Simulation summary

- 2H-AlN, O_N–Zr_Al pair, charge 0, spin 1, about Cs symmetry, nucleus: Al with 1 O at 1.82 Å and 3 N at 1.85 to 1.88 Å, 3.21 Å from the atom with the most spin, mean of 2 alike: PBEsol on HSE06 geometries (remark: the ground state is unsure; the isotropic part lacks core polarization) isotropic ²⁷Al hyperfine coupling a 6.42 MHz, axial ²⁷Al hyperfine coupling b (A∥ = a + 2b) 0.47 MHz